{"formula": "Sr2Hf2ZrO8", "sg": "C2/m", "xc": "r2SCAN meta-GGA", "m_h* (harmonic average over directions) [mₑ]": 2.485, "max. Γ phonon freq. (computed cell) [1/cm]": 653.2, "mixing energy relative to Sr2Hf3O8 and Sr2Zr3O8 in the C2/m structure [meV/atom]": 2.504}
{"formula": "Mn3Rh", "sg": "Pm-3m", "xc": "r2SCAN meta-GGA", "average volume per atom [Å³ per atom]": 11.3}
{"formula": "MnRuNiAl", "sg": "F-43m", "case": "+0.75% uniaxial strain parallel to [001]", "xc": "SCAN+rVV10", "average volume per atom [Å³ per atom]": 12.5}
{"formula": "ordered Sc0.25Ga0.5Al0.25N", "sg": "P-4m2", "case": "biaxially strained by -1% in the (110) plane", "xc": "MACE-MPA-0 (machine-learned potential)", "total energy per atom referenced to zero strain [meV/atom]": 1.470, "mean in-plane stress (negative in compression) [GPa]": -1.991}